We ran optB88-vdW//rev-vdW-DF2 on the reaction SiH2I2* → SiH2I* + I* on Si-terminated Mo3Si(110) precovered with 3.7 PF3 per nm² (1.35 nm² cell) (remark: the same calculation in rev-vdW-DF2 missed its lab check on clean surfaces' barriers; the layer rearranges into a higher form than its reference, and a lower one may exist; only an estimate, as no saddle converged) and found that its activation barrier from the adsorbed reactant is 0.05 eV, its reverse activation barrier from the separately adsorbed products is 0.60 eV, its energy of the transition state relative to the gas-phase reactant is -0.92 eV and its energy of the transition state less that on the clean surface, both relative to the gas is 0.67 eV. When the point defect Sr_Ga in beta-Ga₂O₃ (C2/m) (6-coordinate Ga site, mean Ga–O bond length 2.00 Å, spin-only moments 1 μB (charge 0) and 0 μB (charge -1)) is calculated with hybrid DFT (HSE06) (remark: the same atoms are lower as another defect), the transition level above valence band (0/-1) is 0.92 eV and the transition level below conduction band (0/-1) is 3.29 eV. When the etch step *TiCl2 + *O + HF(g) + HF(g) → *TiCl2-F + *O-H + HF(g), where F is shared with Ti (HF splitting its H-F bond over TiCl2 and O, with a second HF as the proton's relay) on chlorinated (110) face of rutile-phase TiO₂ carrying 2.6 terminally bound and 2.6 bridge-bonded chlorine atoms per nm² (site containing one Ti center with initial ligands O (1.83, 1.84, 1.96, 2.01 Å) and Cl (2.47, 2.50 Å), 1.15 nm² slab cell) is calculated with RPBE//r²SCAN+rVV10 (remark: not checked against measurements; a barrierless path may exist; a higher saddle may lie on the way; includes the strain of a crowded layer; other bonds change too; sensitive to the slab's thickness; the barrier may be largely the molecule's release from another site; the product isn't quite the equation's; the saddle covers only a later part of the step; the saddle covers only part of the step), the reverse barrier (from the adsorbed products) is 0.92 eV. When a shorted metal-ferroelectric-metal structure of Pca2_1 ZrO₂(001) with Ti-terminated TiN(111) as top and bottom electrodes (8 cation planes thick, rock-salt TiN strained to fit the film, abrupt single-domain model, polarization counted from cubic fluorite, with 1 O removed for each outermost cation at its top interface, at the top electrode) is calculated with TASK on r²SCAN+rVV10 geometries (remark: the same calculation in r2SCAN+rVV10 missed its lab check; a band edge is near the Fermi level in r2SCAN+rVV10, so carriers may spill into the film; electrons in the film probably pin an interface's barrier; includes any change in the interface's bonding), the change in the electron barrier on polarization switching (pointing away from the electrode minus toward it) is 1.38 eV.